First-principles data

α-cristobalite SiO2(101) with 4.9 single silanols per nm², band of the Si-O stretch of OH bonded to Hf and Si (mixed with the torsion of OH bonded to Si; 2 modes per cell) at the reacting site before the step Hf-O-H* + ZnEt2 → Hf-O-ZnEt* + C2H6 (earlier: HfCl4 binds at O-H and loses Cl as HCl, then H2O replaces the grafted group's Cl with OH, releasing HCl (three times)), 1.6 nm² cell | PBEsol (remark: not checked against measurements; rough, from few k-points) | per-cell infrared absorption intensity summed over x and y in the surface plane 320 km/mol
otherwise hydrogen-covered silicon (110) face, band of the antisymmetric Ge-H stretch of GeH3 bonded to Ge (2 modes per cell) at the reacting site after the step Ge2H6(g) → Ge2H5* + H* (at two bonded surface atoms (bare Si and bare Si)), 1.3 nm² per periodic cell | PBEsol (remark: not checked against measurements; the product may have lower forms) | IR intensity per cell from the dynamic dipole normal to the surface 35 km/mol
(0001) face of beta-Si3N4 carrying 6.0 NH2 sites and 6.0 NH sites per nm², band of the Hf-N stretch of N bonded to two C and Hf (mixed with the rock of CH3 bonded to N; one mode per cell) at the reacting site before the step N-Hf(NH2)(NMe2)2* + NH3 → N-Hf(NH2)2(NMe2)* + HNMe2 (earlier: Hf(NMe2)4 binds at N-H and loses NMe2 as HNMe2, then NH3 replaces the grafted group's NMe2 with NH2, releasing HNMe2), 1.5 nm² per periodic cell | PBEsol (remark: not checked against measurements; rough, from few k-points) | per-cell infrared absorption intensity summed over x and y in the surface plane 70 km/mol